{"formula": "Ca3AlN3", "sg": "P21/c", "case": "(010) surface, ending in 2 Ca over Ca, from the bulk band edges", "xc": "DFT (r2SCAN)", "VBM depth below vacuum [eV]": 3.13}
{"formula": "C14H16N2O8Zn(010) surface", "sg": "#2", "case": "outermost layer half a plane of H, subsurface 2 H and O, from the bulk band edges", "xc": "hybrid DFT (HSE06)", "VBM depth below vacuum [eV]": 6.07}
{"formula": "GaCuSeS(101) surface", "sg": "#24", "case": "outermost layer Se, subsurface Ga, from the bulk band edges", "xc": "hybrid DFT (HSE06)", "VBM depth below vacuum [eV]": 5.74}
{"formula": "Ca2BN2F(210) surface", "sg": "#62", "case": "outermost layer N, subsurface F, from the bulk band edges", "xc": "hybrid DFT (HSE06)", "VBM depth below vacuum [eV]": 4.96}
{"formula": "In2Te2S(110) surface", "sg": "#44", "case": "outermost layer Te, subsurface In, from the bulk band edges", "xc": "hybrid DFT (HSE06)", "VBM depth below vacuum [eV]": 6.22}
{"formula": "Sc2TeSe2(001) surface", "sg": "#71", "case": "outermost layer half a plane of Te, subsurface Sc, from the bulk band edges", "xc": "hybrid DFT (HSE06)", "VBM depth below vacuum [eV]": 6.31}
{"formula": "In2AgAsS2(001) surface", "sg": "#119", "case": "outermost layer half a plane of Ag, subsurface S, from the bulk band edges", "xc": "hybrid DFT (HSE06)", "VBM depth below vacuum [eV]": 5.71}
{"formula": "CdMgSi2As4(101) surface", "sg": "#82", "case": "outermost layer half a plane of As, subsurface Cd, from the bulk band edges", "xc": "DFT (r2SCAN)", "VBM depth below vacuum [eV]": 4.97}
{"formula": "Sr2BN2F(210) surface", "sg": "#62", "case": "outermost layer N, subsurface F, from the bulk band edges", "xc": "hybrid DFT (HSE06)", "VBM depth below vacuum [eV]": 4.48}
{"formula": "CuCrP2S6 (copper chromium thiophosphate)", "sg": "#14", "case": "(001) surface plane, outermost layer 6 S, subsurface Cu, from the bulk band edges", "xc": "r²SCAN+rVV10", "VBM depth below vacuum [eV]": 6.22}
{"formula": "ThSe2 (thorium(IV) selenide)", "sg": "#62", "case": "(100) surface plane, outermost layer Se, subsurface Se, from the bulk band edges", "xc": "r²SCAN+rVV10", "VBM depth below vacuum [eV]": 6.27}
{"formula": "SrB2O4 (strontium metaborate)", "sg": "#60", "case": "(001) surface plane, outermost layer O, subsurface B, from the bulk band edges", "xc": "DFT (r2SCAN)", "VBM depth below vacuum [eV]": 6.38}